Simulation summary

DFT-r2SCAN run on O_i near the a-HfO2/a-SiO2 interface, 1.8 Å into the amorphous HfO2 from interface 2, bonded to 4 Hf at charge +2, bonded to 2 Hf + 1 Si at charge -2 (remark: one site in one model; includes a wider rearrangement of the stack; the defect moves or rebonds away from this site; not converged with the cell's size; its depth differs with its charge; the same calculation in HSE06 missed its lab check) finished: transition level above valence band of amorphous HfO2 (0/-2) = 0.80 eV
HISS run on H_i near the a-HfO2/a-Al2O3 interface, distance to interface 2 = 0.8 Å, in a-Al2O3, CN(O) = 1 at q = +1, CN(Hf) = 2 at q = -1 (remark: one site in one model; a metastable level in HSE06; the H stays a proton, with its electrons on the stack's own atoms; a charge may be bound only by the small cell; its depth differs with its charge; the same calculation in HSE06 missed its lab check) finished: transition level above valence band of amorphous HfO2 (+1/0) = 5.51 eV